Computed values

RPBE predicts that the Σ77 (8-23)[11-2] symmetric tilt grain boundary in CsCl-type IrAl (remark: not checked against measurements) has an excess energy of the grain boundary per unit area of 1.361 J m-2. r2SCAN meta-GGA gives the Σ21 (4-21)[11-2] symmetric tilt grain boundary in rock-salt MgO (remark: not checked against measurements) an excess energy of the grain boundary per unit area of 2.379 J m-2 and an interfacial excess volume per unit area of 1.06 Å. r2SCAN meta-GGA gives the (112) twin boundary in MnP-type NiSi (remark: not checked against measurements) an excess energy of the grain boundary per unit area of 0.905 J m-2 and an excess volume per unit interface area of 0.12 Å. HSE06 hybrid DFT predicts that the Σ7 (111) twist grain boundary in diamond-cubic Si (remark: not checked against measurements; may depend on the cell's size) has an excess energy of the grain boundary per unit area of 0.584 J m-2. RPBE predicts that the Σ41 (443)[1-10] symmetric tilt grain boundary in CsCl-type NiAl (remark: not checked against measurements) has an excess energy of the grain boundary per unit area of 0.797 J m-2. RPBE gives the asymmetric 55° grain boundary (-11 7 4 1)/(-3 4 -1 -6) in hcp Ru (remark: not checked against measurements) an excess energy of the grain boundary per unit area of 2 J m-2. RPBE predicts that the Σ33 (441)[1-10] symmetric tilt grain boundary in bcc W (remark: the same calculation in r2SCAN missed its lab check) has an excess energy of the grain boundary per unit area of 2.327 J m-2. DFT (PBEsol) gives the symmetric tilt grain boundary on the (113) plane about the [1-10] axis in MoSi2 (C11b structure) (remark: not checked against measurements) an excess energy of the grain boundary per unit area of 2.167 J m-2. RPBE predicts that a symmetric Σ = 11 [1-10] tilt boundary on the (332) plane of b.c.c. Fe (remark: the same calculation in r2SCAN missed its lab check) has an excess energy of the grain boundary per unit area of 1.351 J m-2. RPBE predicts that the (201) twin in C54 TiSi2 (a shortest, c longest) (remark: not checked against measurements) has an excess energy of the grain boundary per unit area of 1.252 J m-2. DFT (PBEsol) predicts that the Σ37 (743)[-111] symmetric tilt grain boundary in bcc Mo (remark: the same calculation in r2SCAN missed its lab check; may depend on the cell's size) has an excess energy of the grain boundary per unit area of 1.549 J m-2. RPBE gives the Σ15 (5-12)[11-2] symmetric tilt grain boundary in fluorite NiSi2 (remark: not checked against measurements) an excess energy of the grain boundary per unit area of 0.875 J m-2.